r²SCAN+rVV10 run on IrP₂O₅ (P1, #1) finished: density = 5.70 g/cm³, energy above competing phases = 87 meV/atom, cohesive energy = 5.42 eV/atom, states at Fermi level = 0.11 per eV per atom
r²SCAN+rVV10 run on CuRu2OI6 (P2/m) finished: density = 5.89 g/cm³, energy above competing phases = 97 meV/atom, cohesive energy = 3.13 eV/atom, states at Fermi level = 0.42 per eV per atom